Simulation summary

Task: estimate the r2SCAN+rVV10 result for rutile TiO2 with 2 Ge for Ti in 8 formula units (one quasi-random cell, stress-free, space group Cm, the ideal rutile cell's axes a ≤ b) (remark: not checked against measurements; functionals disagree on whether it's polar; undoped rutile TiO2 comes out much too soft; includes local shifts around the defects).
Answer: polar displacement parallel to a averaged over titanium sites 0.000 angstrom, average Ti polar off-centering along b 0.000 angstrom, c component of the average Ti polar displacement 0.000 angstrom and ionic polarization calculated from formal charges 0.6 μC/cm²

Task: estimate the GGA-PBEsol result for TiO2:W (anatase, 2 W in place of Ti plus 1 vacant Ti site per 8 f.u.) (lowest in energy of the arrangements tried, cell shape and volume relaxed, space group P2, parent anatase cell axes with a ≤ b) (remark: not checked against measurements; includes local shifts around the defects).
Answer: polar displacement parallel to a averaged over titanium sites 0.025 angstrom, average Ti polar off-centering along b 0.025 angstrom and c component of the average Ti polar displacement 0.000 angstrom

Task: estimate the GGA-PBEsol result for rutile TiO2 with 1 B for Ti and 1 F for O in 8 formula units (lowest arrangement found, stress-free, space group P1, the ideal rutile cell's axes a ≤ b) (remark: not checked against measurements; undoped rutile TiO2 comes out much too soft; includes local shifts around the defects).
Answer: polar displacement parallel to a averaged over titanium sites 0.011 angstrom, average Ti polar off-centering along b 0.018 angstrom and c component of the average Ti polar displacement 0.067 angstrom

Q: What does r2SCAN+rVV10 give for SrTiO3 perovskite ((001) film at 0% biaxial strain, space group Cc, pseudocubic axes a ≤ b) (remark: not checked against measurements; functionals disagree on how polar it is; its symmetry isn't settled; omits the quantum motion that keeps real SrTiO3 non-polar)?
A: The polar displacement parallel to a averaged over titanium sites is 0.037 angstrom, the average Ti polar off-centering along b is 0.037 angstrom and the c component of the average Ti polar displacement is 0.034 angstrom.

Q: What does r2SCAN+rVV10 give for rutile TiO2 with 2 Y for Ti and 1 Mo for Ti in 8 formula units (lowest arrangement found, stress-free, space group Imm2, the ideal rutile cell's axes a ≤ b) (remark: not checked against measurements; undoped rutile TiO2 comes out much too soft; includes local shifts around the defects)?
A: The polar displacement parallel to a averaged over titanium sites is 0.045 angstrom, the average Ti polar off-centering along b is 0.045 angstrom and the c component of the average Ti polar displacement is 0.000 angstrom.

Q: What does GGA-PBEsol give for anatase TiO2 with 2 La for Ti and 1 O vacancy in 24 formula units (lowest arrangement found, stress-free, space group Pmm2, the ideal anatase cell's axes a ≤ b) (remark: not checked against measurements; the anatase cell is partly reconstructed; an anion lies between two sites, so this means little; includes local shifts around the defects)?
A: The polar displacement parallel to a averaged over titanium sites is 0.000 angstrom, the average Ti polar off-centering along b is 0.000 angstrom and the c component of the average Ti polar displacement is 0.023 angstrom.

Q: What does r2SCAN+rVV10 give for Bi-doped rutile TiO2 with 2 Bi replacing Ti and 1 O vacancy per 16 formula units (most stable configuration found, cell and ions fully relaxed, Cm symmetry, ideal rutile axes (a ≤ b)) (remark: not checked against measurements; the rutile cell can't hold a distortion that may lower it; undoped rutile TiO2 comes out much too soft; includes local shifts around the defects)?
A: The polar displacement parallel to a averaged over titanium sites is 0.026 angstrom, the average Ti polar off-centering along b is 0.026 angstrom and the c component of the average Ti polar displacement is 0.018 angstrom.

Task: estimate the r2SCAN+rVV10 result for (Al + P)-doped rutile TiO2 (16-f.u. cell, Ti sites substituted with 1 Al and 1 P) (most stable ordering identified (P1), optimized at zero stress, undistorted rutile axes labeled so that a ≤ b) (remark: not checked against measurements; the rutile cell can't hold a distortion that may lower it; undoped rutile TiO2 comes out much too soft; includes local shifts around the defects).
Answer: polar displacement parallel to a averaged over titanium sites 0.025 angstrom, average Ti polar off-centering along b 0.011 angstrom and c component of the average Ti polar displacement 0.024 angstrom

Q: What does GGA-PBEsol give for anatase TiO2 with 1 S for O in 8 formula units (stress-free, space group P1, the ideal anatase cell's axes a ≤ b) (remark: not checked against measurements; functionals give different space groups; includes local shifts around the defects)?
A: The polar displacement parallel to a averaged over titanium sites is 0.075 angstrom, the average Ti polar off-centering along b is 0.020 angstrom and the c component of the average Ti polar displacement is 0.001 angstrom.

Q: What does GGA-PBEsol give for the 8-formula-unit CaTiO3 perovskite supercell with 6 Zr substituted for Ti (SQS, no configurational averaging, zero stress, space group: P21, pseudocubic axes: a ≤ b ≤ c) (remark: not checked against measurements; includes local shifts around the defects)?
A: The polar displacement parallel to a averaged over titanium sites is 0.000 angstrom, the average Ti polar off-centering along b is 0.000 angstrom and the c component of the average Ti polar displacement is 0.124 angstrom.

Q: What does GGA-PBEsol give for Ruddlesden-Popper Sr4Ti3O10 with 2 Al for Ti and 1 O vacancy in 2 formula units (lowest arrangement found, stress-free, space group Amm2, the ideal Ruddlesden-Popper cell's axes a ≤ b) (remark: not checked against measurements; includes local shifts around the defects)?
A: The polar displacement parallel to a averaged over titanium sites is 0.000 angstrom, the average Ti polar off-centering along b is 0.000 angstrom, the c component of the average Ti polar displacement is 0.036 angstrom and the ionic polarization calculated from formal charges is 2.6 μC/cm².

Q: What does r2SCAN+rVV10 give for rutile TiO2 with 2 Al for Ti and 1 O vacancy in 8 formula units (lowest arrangement found, (001) film at -2% biaxial strain, space group Cm, the ideal rutile cell's axes a ≤ b) (remark: not checked against measurements; undoped rutile TiO2 comes out much too soft; includes local shifts around the defects)?
A: The polar displacement parallel to a averaged over titanium sites is 0.029 angstrom, the average Ti polar off-centering along b is 0.029 angstrom, the c component of the average Ti polar displacement is 0.046 angstrom and the ionic polarization calculated from formal charges is 11.0 μC/cm².

Task: estimate the DFT-LDA result for anatase TiO2 with 1 B for Ti and 1 Ta for Ti in 8 formula units (lowest arrangement found, stress-free, space group P1, the ideal anatase cell's axes a ≤ b) (remark: not checked against measurements; includes local shifts around the defects).
Answer: polar displacement parallel to a averaged over titanium sites 0.012 angstrom, average Ti polar off-centering along b 0.023 angstrom and c component of the average Ti polar displacement 0.006 angstrom

Q: What does GGA-PBEsol give for Sc-doped rutile TiO2 with 2 Sc replacing Ti and 1 O vacancy per 8 formula units (lowest-energy configuration found, zero stress, space group Imm2, ideal rutile axes a ≤ b) (remark: not checked against measurements; undoped rutile TiO2 comes out much too soft; includes local shifts around the defects)?
A: The polar displacement parallel to a averaged over titanium sites is 0.057 angstrom, the average Ti polar off-centering along b is 0.057 angstrom, the c component of the average Ti polar displacement is 0.000 angstrom and the ionic polarization calculated from formal charges is 8.0 μC/cm².

Q: What does DFT-LDA give for perovskite CaTiO3 with 2 Nb substituting for Ti and 1 Ca vacancy per 8 formula units (minimum-energy configuration among those sampled, fully optimized, P1 symmetry, a ≤ b ≤ c in pseudocubic notation) (remark: not checked against measurements; includes local shifts around the defects)?
A: The polar displacement parallel to a averaged over titanium sites is 0.012 angstrom, the average Ti polar off-centering along b is 0.042 angstrom and the c component of the average Ti polar displacement is 0.075 angstrom.

Task: estimate the DFT-LDA result for a (111) superlattice of perovskite SrTiO3 and BaTiO3 (1 and 1 cation planes in turn, stress-free, space group R3m, pseudocubic axes a ≤ b ≤ c) (remark: not checked against measurements; omits the quantum motion that keeps real SrTiO3 non-polar).
Answer: polar displacement parallel to a averaged over titanium sites 0.050 angstrom, average Ti polar off-centering along b 0.050 angstrom and c component of the average Ti polar displacement 0.050 angstrom